Computed values

In0.0625Al0.75Ga0.1875Sb/Ga0.625In0.375Sb on a (110) AlSb substrate / HSE06+SOC / theoretical energy gap of Ga0.625In0.375Sb 0.348 eV
tetragonal MnFe2Co in I4/mmm, tetragonal / r2SCAN+SOC / μ_orb of Mn (spins ∥ c) 0.015 μB / μ_orb of Fe (spins ∥ c) 0.053 μB / orbital contribution to the Mn magnetic moment with spins oriented along the a axis 0.013 μB / orbital contribution to the Fe magnetic moment with spins oriented along the a axis 0.048 μB